DFT results

monoclinic W2TiC2Si (Cm, monoclinic) was studied in HSE06 (remark: doubtful: it includes the strain energy of another functional's geometry), where its E_f equals 0.00 eV/atom.